DFT results

* monoclinic Ag2HgGeSeS3 (Cm): DFT-HSE06 theoretical band-gap energy 1.04 eV
* orthorhombic PrRhO3 (Pnma): DFT-HSE06 (remark: 4f levels left out) theoretical band-gap energy 2.20 eV
* rhombohedral Ba7Sr8LaO16 (R-3m): r²SCAN0 theoretical band-gap energy 0.00 eV
* Tl2ThTe3 (C2/m): DFT-r2SCAN theoretical band-gap energy 1.71 eV
* orthorhombic Ti3Sn7O20 (Cmmm): DD-r²SCANH with spin-orbit coupling theoretical band-gap energy 4.41 eV
* rhombohedral HgGa4As4S (R3m): G0W0 with spin-orbit coupling theoretical band-gap energy 1.00 eV
* tetragonal Zn2TiO4: DD-r²SCANH with spin-orbit coupling theoretical band-gap energy 4.81 eV [measured: Zn2TiO4 (cubic inverse spinel, Fd-3m): optical gap 3.44 eV (direct Tauc plot, phase assigned within multiphase powder, diffuse reflectance Tauc plot)]
* hexagonal Ti5CuBi3 (P63/mcm): r²SCAN+rVV10 theoretical band-gap energy 0.00 eV
* Bi4Sb2S9 (C2/c): G0W0 with spin-orbit coupling theoretical band-gap energy 1.69 eV
* Tl3BS3 (P21/m): r²SCAN+rVV10 theoretical band-gap energy 1.26 eV
* cubic RhAl2 (Fm-3m): DFT-r2SCAN theoretical band-gap energy 0.00 eV
* monoclinic Ca3MoO6 (P21/c): DFT-HSE06 theoretical band-gap energy 3.81 eV
* tetragonal Rb2BaNb2O7 (I4/mmm): DFT-HSE06 theoretical band-gap energy 2.90 eV
* BiMg8In7Se16S4 (P3m1): HSE06+D3 theoretical band-gap energy 1.29 eV
* tetragonal TmPaO4 (P4/mmm): DFT-HSE06 (remark: 4f levels left out) theoretical band-gap energy 4.13 eV
* monoclinic Tl3HoSe3 (P21/m): DFT-HSE06 (remark: 4f levels left out) theoretical band-gap energy 1.22 eV
* Bi3SbS6 (P21/m): HSE06 with spin-orbit coupling theoretical band-gap energy 1.20 eV
* monoclinic Ca2TaMoO6 (P21/c): r²SCAN+U theoretical band-gap energy 2.54 eV
* Ba3Lu2O6 (I4/mmm): G0W0 with spin-orbit coupling theoretical band-gap energy 4.11 eV
* monoclinic VSCl (C2/m): HSE06+D3 theoretical band-gap energy 1.78 eV
* tetragonal Hf2TiO6 (P42/mnm): DD-r²SCANH with spin-orbit coupling theoretical band-gap energy 4.85 eV
* TaS3 (C2/m): DFT-r2SCAN theoretical band-gap energy 0.00 eV [measured: TaS3 (orthorhombic, C2221): band gap 0.14 eV (Peierls gap 2Δ of the charge-density-wave state)]
* calcite-type MgCO3: DD-RSH-CAM theoretical band-gap energy 10.15 eV
* monoclinic ordered ZnSn1.875Si0.125O5 (Cm): r²SCANh theoretical band-gap energy 2.67 eV
* orthorhombic BaCaSn (Pnma): DFT-HSE06 theoretical band-gap energy 0.61 eV
* RaAg (P63/mmc): r²SCAN+rVV10 theoretical band-gap energy 0.00 eV
* monoclinic Hg2Mo2TeO9 (P21/c): DFT-HSE06 theoretical band-gap energy 2.71 eV
* triclinic SiAsS (P-1): HSE06 with spin-orbit coupling theoretical band-gap energy 1.93 eV
* tetragonal Al2TeSe4 (I4/m): r²SCAN+rVV10 theoretical band-gap energy 1.68 eV
* Ge4Te3Se (P-1): r²SCAN+D4 theoretical band-gap energy 0.62 eV
* LuP3O9 (Cc): DFT-r2SCAN theoretical band-gap energy 6.38 eV
* ScHfSn (P63/mmc): DFT-r2SCAN theoretical band-gap energy 0.00 eV